rhombohedral CsGeCl3 (space group R3m) by GW (G₀W₀@LDA) => calculated band gap 3.5 eV
LaScTaNbO8 (space group C2) by PBE+rVV10L => calculated band gap 3.4 eV
K5BaSrSb3 (space group I-4m2) by DFT (PBE) => calculated band gap 0.6 eV
ZrPI (space group P3m1), sheet, 1 layer by hybrid DFT (HSE06) => calculated band gap 2.3 eV
orthorhombic tridymite (SiO2) (space group C2221), (1 1 0) slab, 4.4 Å film by DFT (PBEsol) => calculated band gap 5.5 eV; vs expt.: bulk SiO2 (quartz, P3121): band gap 9.0 eV (approximate)
Cd2HgS2Te (space group P3m1) by DFT-LDA => calculated band gap 0.0 eV
(0 1 0)-oriented InGaAl2P4 surface (space group Cm), 4.0 Å film by HSE06@PBE => calculated band gap 2.8 eV
LiNbO3 (space group C2/m) by DFT (r2SCAN) => calculated band gap 4.0 eV; vs expt.: LiNbO3 (R3c): optical gap 3.8 eV (single crystal, approximate, absorption edge at 330 nm)
(1 1 0)-oriented zinc blende GaP surface, 17.3 Å film by DFT (PBE) => calculated band gap 1.1 eV; vs expt.: GaP (F-43m): band gap 2.24 eV (p-type)
(1 1 0)-oriented zinc blende AlP surface, 9.7 Å film by DFT (r2SCAN) => calculated band gap 1.3 eV; vs expt.: bulk AlP (F-43m): band gap 2.52 eV (0 K, indirect)
(1 1 0)-oriented monoclinic Cr3Te4 surface, 11.2 Å film by hybrid DFT (HSE06) => calculated band gap 0.0 eV
Ag, (111) surface slab, about 10 Å thick, with Au for the outermost Ag by DFT (PBEsol) => calculated band gap 0.0 eV
AlN (space group P-6m2) by HSE06@PBE => calculated band gap 3.0 eV; vs expt.: AlN (phase not stated): band gap 6.2 eV (extrapolated to 0 K, Varshni fit)
In2AlP2As (space group P3m1) by HSE06@PBE => calculated band gap 1.1 eV
ReAg2Cl6 (space group R-3), sheet, 2 layers by HSE06@PBE => calculated band gap 2.5 eV
Cd2HgS2Se (space group P3m1) by HSE06@PBE => calculated band gap 1.0 eV